r2SCAN meta-GGA run on Ti4Pd4Au [I4/mmm] finished: volume = 15.7 Å^3/atom
r2SCAN meta-GGA run on GdPd3As2 [C2/m] finished: elastic stiffness constant C46 = 0.0 GPa
r2SCAN meta-GGA run on In1 Mg1 Y1 [P63/mmc, No. 194] finished: mean Y Bader volume = 18.5 Å3, mean Mg Bader volume = 10.5 Å3, mean In Bader volume = 45.9 Å3
r2SCAN meta-GGA run on potassium lutetium double phosphate [P21/m, No. 11] finished: mean K Bader volume = 18.5 Å3, mean Lu Bader volume = 11.9 Å3, mean P Bader volume = 2.8 Å3, mean O Bader volume = 16.1 Å3
r2SCAN meta-GGA run on Ca2 N3 Nb1 [C2/c, No. 15] finished: modulus of rigidity (G) = 53.7 GPa, modulus of elasticity = 141 GPa, Poisson's ratio ν = 0.31, volumetric mass density = 3.87 g/cm^3, K = 124 GPa, universal anisotropic index = 3.4
r2SCAN meta-GGA run on Cr1 Mn1 Ni14 [P4/mmm, No. 123] finished: g(EF) = 1.28 per eV per atom
r2SCAN meta-GGA run on Co4 Sn12 Y1 [Im-3, No. 204] finished: volume = 22.6 Å^3/atom
r2SCAN meta-GGA run on Mo5 Nb4 W1 [P4/mmm, No. 123] finished: elastic stiffness constant C11 = 421 GPa, elastic stiffness constant C12 = 150 GPa, elastic stiffness constant C13 = 147 GPa, elastic stiffness constant C33 = 417 GPa, elastic stiffness constant C44 = 66.3 GPa, elastic stiffness constant C66 = 73.6 GPa
r2SCAN shifted to the HSE06 gap run on potassium trithionate [Pnma, No. 62] finished: static refractive index n(0) = 1.64, high-frequency dielectric constant = 2.70, RI at 589 nm = 1.67, Δn (long-wavelength limit) = 0.103, optical birefringence at 589 nm = 0.114, Abbe number = 44 [expt.: refractive index 1.602 (K5_1 type, at 589 nm, greatest principal value)]
r2SCAN meta-GGA run on Fe1 Ni9 Sn2 [P4/mmm, No. 123] finished: 5p-projected electron count per Sn site in the occupied bands = 3.0, band center ε_5p − EF of occupied Sn states = -4.61 eV
r2SCAN meta-GGA run on In7 Np1 [Fm-3m, No. 225] finished: formation energy from the elements = -0.17 eV/atom
r2SCAN meta-GGA run on LaMg2Co9 [R-3m] finished: smallest cobalt–cobalt separation d_min = 2.39 Å, minimum magnesium–cobalt bond distance d_min = 2.78 Å, minimum lanthanum–cobalt bond distance d_min = 2.87 Å